When the (10-10) surface of Sr9Sn3O2 [P-3m1] (ending in half a plane of Sr over SrSnO, 2 Sr and SrSn) is calculated with r2SCAN, the shift of the outer Sr atoms toward the vacuum, relative to the slab midplane is 0.37 Å.
We ran r2SCAN+rVV10 on the (001) surface of BaSn2O2(OH)2 [P21/m] (ending in Sn over Sn and H) and found that its shift of the outer Sn atoms toward the vacuum, relative to the slab midplane is 0.08 Å.